{"formula": "Sc4YN5", "sg": "C2/m", "xc": "PBE", "bulk modulus [GPa]": 186}
{"formula": "ordered Hf0.5Zr0.25Ti0.25Si", "sg": "Pm", "case": "+1.5% biaxial strain parallel to (100)", "xc": "PBEsol", "density of states within about 0.2 eV of the Fermi level [states/eV per atom]": 0.258, "energy relative to the unstrained cell [meV/atom]": 7.065, "mean in-plane stress, positive in tension [GPa]": 4.591}
{"formula": "Ag2CuSn", "sg": "Pmm2", "case": "+1% biaxial strain parallel to (001)", "xc": "LDA", "remark": "doubtful: the k-mesh, or the interpolation on it, may be too coarse", "density of states within about 0.2 eV of the Fermi level [states/eV per atom]": 0.269}
{"formula": "WMoN2", "sg": "P-3m1", "xc": "MACE-MPA-0 (machine-learned potential)", "formation energy [eV per atom]": -0.3}